Calculated properties

[r²SCAN+rVV10] LiAlH (P4/mmm): current spin polarisation (positive for majority spin) = 0.0 %, r.m.s. velocity on the Fermi surface = 9.86 10⁵ m/s, min. plasma freq. over all directions = 1.52 eV, electron mean free path–resistivity product λρ_0 = 13.7 10⁻¹⁶ Ω m², resistivity times electron mean free path along the axis where the product is smallest = 9.4 10⁻¹⁶ Ω m², (ρλ)_max (worst axis) = 142.3 10⁻¹⁶ Ω m²
[DFT (r2SCAN)] La5Ru2 (C2/c): current spin polarisation (positive for majority spin) = 0.0 %, min. plasma freq. over all directions = 1.75 eV, max. eigenvalue of the ω_p tensor = 2.17 eV, electron mean free path–resistivity product λρ_0 = 30.8 10⁻¹⁶ Ω m², resistivity times electron mean free path along the axis where the product is smallest = 25.9 10⁻¹⁶ Ω m², (ρλ)_max (worst axis) = 34.8 10⁻¹⁶ Ω m²
[DFT (r2SCAN)] NaMo6Se2S6 (R-3): current spin polarisation (positive for majority spin) = 28 %, min. plasma freq. over all directions = 1.42 eV, max. eigenvalue of the ω_p tensor = 1.45 eV, electron mean free path–resistivity product λρ_0 = 45.3 10⁻¹⁶ Ω m², resistivity times electron mean free path along the axis where the product is smallest = 44.9 10⁻¹⁶ Ω m², (ρλ)_max (worst axis) = 45.4 10⁻¹⁶ Ω m²
[DFT (r2SCAN)] NaIn2Sn (P4/mmm): current spin polarisation (positive for majority spin) = 0.0 %
[DFT (r2SCAN)] InTi4N3 (P-6m2): current spin polarisation (positive for majority spin) = 0.0 %, min. plasma freq. over all directions = 1.13 eV, max. eigenvalue of the ω_p tensor = 1.81 eV, electron mean free path–resistivity product λρ_0 = 52.8 10⁻¹⁶ Ω m², resistivity times electron mean free path along the axis where the product is smallest = 41.4 10⁻¹⁶ Ω m², (ρλ)_max (worst axis) = 117.2 10⁻¹⁶ Ω m²
[DFT (r2SCAN)] La2C2I (C2/c): current spin polarisation (positive for majority spin) = 0.0 %, min. plasma freq. over all directions = 0.71 eV, max. eigenvalue of the ω_p tensor = 4.48 eV, electron mean free path–resistivity product λρ_0 = 24.4 10⁻¹⁶ Ω m², resistivity times electron mean free path along the axis where the product is smallest = 14.6 10⁻¹⁶ Ω m², (ρλ)_max (worst axis) = 313.4 10⁻¹⁶ Ω m²
[DFT (r2SCAN)] 1T'-TaTe2 (C2/m): current spin polarisation (positive for majority spin) = 0.0 %, min. plasma freq. over all directions = 1.42 eV, max. eigenvalue of the ω_p tensor = 3.50 eV, electron mean free path–resistivity product λρ_0 = 38.6 10⁻¹⁶ Ω m², resistivity times electron mean free path along the axis where the product is smallest = 18.7 10⁻¹⁶ Ω m², (ρλ)_max (worst axis) = 86.4 10⁻¹⁶ Ω m²
[DFT (r2SCAN)] Ti7Rh9 (Cmm2): current spin polarisation (positive for majority spin) = 0.0 %, min. plasma freq. over all directions = 2.77 eV, max. eigenvalue of the ω_p tensor = 3.39 eV, electron mean free path–resistivity product λρ_0 = 14.6 10⁻¹⁶ Ω m², resistivity times electron mean free path along the axis where the product is smallest = 11.8 10⁻¹⁶ Ω m², (ρλ)_max (worst axis) = 17.9 10⁻¹⁶ Ω m²
[DFT (r2SCAN)] NbRh2B2 (Imm2): current spin polarisation (positive for majority spin) = 0.0 %, min. plasma freq. over all directions = 2.77 eV, max. eigenvalue of the ω_p tensor = 4.48 eV, electron mean free path–resistivity product λρ_0 = 16.7 10⁻¹⁶ Ω m², resistivity times electron mean free path along the axis where the product is smallest = 10.9 10⁻¹⁶ Ω m², (ρλ)_max (worst axis) = 24.0 10⁻¹⁶ Ω m²
[DFT (PBEsol)] LuRuIr2B4 (P21/m): current spin polarisation (positive for majority spin) = 0.0 %, maximum-to-median ratio of the three principal plasma frequencies = 1.9
[r²SCAN+rVV10] YRhGa2 (Cmcm): current spin polarisation (positive for majority spin) = 0.0 %, r.m.s. velocity on the Fermi surface = 4.91 10⁵ m/s, min. plasma freq. over all directions = 4.40 eV, electron mean free path–resistivity product λρ_0 = 11.9 10⁻¹⁶ Ω m², resistivity times electron mean free path along the axis where the product is smallest = 10.4 10⁻¹⁶ Ω m², (ρλ)_max (worst axis) = 13.2 10⁻¹⁶ Ω m²
[r²SCAN+rVV10] La4Y2B2N7 (C2/m): current spin polarisation (positive for majority spin) = 0.0 %, r.m.s. velocity on the Fermi surface = 4.46 10⁵ m/s, min. plasma freq. over all directions = 0.84 eV, electron mean free path–resistivity product λρ_0 = 80.7 10⁻¹⁶ Ω m², resistivity times electron mean free path along the axis where the product is smallest = 38.1 10⁻¹⁶ Ω m², (ρλ)_max (worst axis) = 276.7 10⁻¹⁶ Ω m²
[DFT (r2SCAN)] Y2CoRhB4 (Pmn21): current spin polarisation (positive for majority spin) = 0.0 %, min. plasma freq. over all directions = 0.87 eV, max. eigenvalue of the ω_p tensor = 1.05 eV, electron mean free path–resistivity product λρ_0 = 108.9 10⁻¹⁶ Ω m², resistivity times electron mean free path along the axis where the product is smallest = 99.6 10⁻¹⁶ Ω m², (ρλ)_max (worst axis) = 115.6 10⁻¹⁶ Ω m²
[r²SCAN+rVV10] CaY2SbPo2 (P-3m1): current spin polarisation (positive for majority spin) = 0.0 %
[DFT (r2SCAN)] Rh2BeSi (Fm-3m): current spin polarisation (positive for majority spin) = 0.0 %, min. plasma freq. over all directions = 5.30 eV, max. eigenvalue of the ω_p tensor = 5.30 eV, electron mean free path–resistivity product λρ_0 = 15.4 10⁻¹⁶ Ω m², resistivity times electron mean free path along the axis where the product is smallest = 15.4 10⁻¹⁶ Ω m², (ρλ)_max (worst axis) = 15.4 10⁻¹⁶ Ω m²
[DFT (r2SCAN)] AgPbO2 (R-3m): current spin polarisation (positive for majority spin) = 0.0 %, min. plasma freq. over all directions = 3.65 eV, max. eigenvalue of the ω_p tensor = 4.19 eV, electron mean free path–resistivity product λρ_0 = 13.8 10⁻¹⁶ Ω m², resistivity times electron mean free path along the axis where the product is smallest = 12.9 10⁻¹⁶ Ω m², (ρλ)_max (worst axis) = 16.0 10⁻¹⁶ Ω m²
[r²SCAN+rVV10] CsScI3 (P63/mmc): current spin polarisation (positive for majority spin) = 0.0 %, r.m.s. velocity on the Fermi surface = 3.42 10⁵ m/s, min. plasma freq. over all directions = 0.82 eV, electron mean free path–resistivity product λρ_0 = 67.6 10⁻¹⁶ Ω m², resistivity times electron mean free path along the axis where the product is smallest = 32.8 10⁻¹⁶ Ω m², (ρλ)_max (worst axis) = 143.7 10⁻¹⁶ Ω m²
[r²SCAN+rVV10] ThRh3Ga2 (P6/mmm): current spin polarisation (positive for majority spin) = 0.0 %, r.m.s. velocity on the Fermi surface = 7.33 10⁵ m/s, min. plasma freq. over all directions = 3.04 eV, electron mean free path–resistivity product λρ_0 = 16.9 10⁻¹⁶ Ω m², resistivity times electron mean free path along the axis where the product is smallest = 8.1 10⁻¹⁶ Ω m², (ρλ)_max (worst axis) = 36.6 10⁻¹⁶ Ω m²
[r²SCAN+rVV10] Lu2Mg2Ir (I4/mmm): current spin polarisation (positive for majority spin) = 21 %, r.m.s. velocity on the Fermi surface = 5.95 10⁵ m/s, min. plasma freq. over all directions = 3.83 eV, electron mean free path–resistivity product λρ_0 = 16.7 10⁻¹⁶ Ω m², resistivity times electron mean free path along the axis where the product is smallest = 15.9 10⁻¹⁶ Ω m², (ρλ)_max (worst axis) = 18.6 10⁻¹⁶ Ω m²
[DFT (r2SCAN)] Ca3Hg2 (P4/mbm): current spin polarisation (positive for majority spin) = 0.0 %, min. plasma freq. over all directions = 3.80 eV, max. eigenvalue of the ω_p tensor = 4.41 eV, electron mean free path–resistivity product λρ_0 = 16.8 10⁻¹⁶ Ω m², resistivity times electron mean free path along the axis where the product is smallest = 14.7 10⁻¹⁶ Ω m², (ρλ)_max (worst axis) = 18.0 10⁻¹⁶ Ω m²
[DFT (r2SCAN)] ThPt2Si2 (P4/nmm): current spin polarisation (positive for majority spin) = 0.0 %, min. plasma freq. over all directions = 2.27 eV, max. eigenvalue of the ω_p tensor = 4.71 eV, electron mean free path–resistivity product λρ_0 = 19.0 10⁻¹⁶ Ω m², resistivity times electron mean free path along the axis where the product is smallest = 14.1 10⁻¹⁶ Ω m², (ρλ)_max (worst axis) = 62.5 10⁻¹⁶ Ω m²
[DFT (PBE)] Nb6V7 (R-3m): current spin polarisation (positive for majority spin) = 0.0 %
[DFT (r2SCAN)] Ba6AuInN2 (P-6m2): current spin polarisation (positive for majority spin) = 0.0 %, min. plasma freq. over all directions = 1.15 eV, max. eigenvalue of the ω_p tensor = 2.49 eV, electron mean free path–resistivity product λρ_0 = 35.2 10⁻¹⁶ Ω m², resistivity times electron mean free path along the axis where the product is smallest = 26.8 10⁻¹⁶ Ω m², (ρλ)_max (worst axis) = 94.5 10⁻¹⁶ Ω m²
[DFT (r2SCAN)] Nb5Si3 (I4/mcm): current spin polarisation (positive for majority spin) = 0.0 %, min. plasma freq. over all directions = 3.61 eV, max. eigenvalue of the ω_p tensor = 3.70 eV, electron mean free path–resistivity product λρ_0 = 18.3 10⁻¹⁶ Ω m², resistivity times electron mean free path along the axis where the product is smallest = 17.6 10⁻¹⁶ Ω m², (ρλ)_max (worst axis) = 18.8 10⁻¹⁶ Ω m²
[r²SCAN+rVV10] KP2 (Cmcm): current spin polarisation (positive for majority spin) = 0.0 %, r.m.s. velocity on the Fermi surface = 6.27 10⁵ m/s, min. plasma freq. over all directions = 0.48 eV, electron mean free path–resistivity product λρ_0 = 55.7 10⁻¹⁶ Ω m², resistivity times electron mean free path along the axis where the product is smallest = 20.6 10⁻¹⁶ Ω m², plasma frequency along the direction where it is highest = 3.95 eV
[DFT (r2SCAN)] YMn2PN (Cmcm): current spin polarisation (positive for majority spin) = 0.0 %, min. plasma freq. over all directions = 1.37 eV, max. eigenvalue of the ω_p tensor = 2.55 eV, electron mean free path–resistivity product λρ_0 = 26.5 10⁻¹⁶ Ω m², resistivity times electron mean free path along the axis where the product is smallest = 20.1 10⁻¹⁶ Ω m², (ρλ)_max (worst axis) = 70.8 10⁻¹⁶ Ω m²
[DFT (r2SCAN)] ScTcB2 (Pnma): current spin polarisation (positive for majority spin) = 0.0 %, min. plasma freq. over all directions = 0.83 eV, max. eigenvalue of the ω_p tensor = 1.38 eV, electron mean free path–resistivity product λρ_0 = 107.6 10⁻¹⁶ Ω m², resistivity times electron mean free path along the axis where the product is smallest = 73.6 10⁻¹⁶ Ω m², (ρλ)_max (worst axis) = 170.8 10⁻¹⁶ Ω m²
[r²SCAN+rVV10] LiCaGe2 (Pnma): current spin polarisation (positive for majority spin) = 0.0 %, r.m.s. velocity on the Fermi surface = 4.48 10⁵ m/s, min. plasma freq. over all directions = 2.13 eV, electron mean free path–resistivity product λρ_0 = 28.7 10⁻¹⁶ Ω m², resistivity times electron mean free path along the axis where the product is smallest = 17.4 10⁻¹⁶ Ω m², (ρλ)_max (worst axis) = 47.8 10⁻¹⁶ Ω m²
[DFT (r2SCAN)] LiCu2Si (Fm-3m): current spin polarisation (positive for majority spin) = 0.0 %, min. plasma freq. over all directions = 7.78 eV, max. eigenvalue of the ω_p tensor = 7.78 eV, electron mean free path–resistivity product λρ_0 = 9.1 10⁻¹⁶ Ω m², resistivity times electron mean free path along the axis where the product is smallest = 9.1 10⁻¹⁶ Ω m², (ρλ)_max (worst axis) = 9.1 10⁻¹⁶ Ω m²
[r²SCAN+rVV10] TlYO (P4/nmm): current spin polarisation (positive for majority spin) = 0.0 %, r.m.s. velocity on the Fermi surface = 7.51 10⁵ m/s, min. plasma freq. over all directions = 1.13 eV, electron mean free path–resistivity product λρ_0 = 17.1 10⁻¹⁶ Ω m², resistivity times electron mean free path along the axis where the product is smallest = 11.8 10⁻¹⁶ Ω m², (ρλ)_max (worst axis) = 165.7 10⁻¹⁶ Ω m²
[r²SCAN+rVV10] CsIn3Bi (P4/nmm): current spin polarisation (positive for majority spin) = 0.0 %, r.m.s. velocity on the Fermi surface = 4.67 10⁵ m/s, min. plasma freq. over all directions = 0.78 eV, electron mean free path–resistivity product λρ_0 = 27.4 10⁻¹⁶ Ω m², resistivity times electron mean free path along the axis where the product is smallest = 18.7 10⁻¹⁶ Ω m², (ρλ)_max (worst axis) = 372.3 10⁻¹⁶ Ω m²
[DFT (PBE)] LiIr2B (Fm-3m): current spin polarisation (positive for majority spin) = 0.0 %